Q: What does GGA-PBEsol give for Co4 Ge1 Pt4 Si3 [Pm]?
A: The theoretical bandgap energy is 0.0 eV.